Computed values

GFN1-xTB (tight binding) run on Al4P3As [R3m] finished: lowest q = 0 optical phonon frequency ν_opt (minus sign if imaginary) = 55.47 cm-1